Simulation summary

Bi2Se6Sr3 (R-3m, #166), -1.5% uniaxial strain along [1-100], other dimensions held; r2SCAN+D3(BJ); strain energy per atom: 1.791 meV per atom; uniaxial tensile stress (negative in compression): -1.304 GPa
Cd2HgSe3 (Cc), -1.5% biaxial strain in the (001) plane; MACE-MPA-0 (machine-learned potential); strain energy per atom: 3.011 meV per atom; average of the two in-plane principal stresses (tension taken as positive): -1.064 GPa
AsGa2In2Sb3 (Pmm2, #25), +2% biaxial strain in the (100) plane, other dimensions held; SevenNet-0 (machine-learned potential); strain energy per atom: 6.800 meV per atom; average of the two in-plane principal stresses (tension taken as positive): 1.653 GPa
InAl3AsSb3 (Cm), +3% biaxial strain in the (001) plane, other dimensions held; r2SCAN meta-GGA; strain energy per atom: 20.16 meV per atom; average of the two in-plane principal stresses (tension taken as positive): 3.478 GPa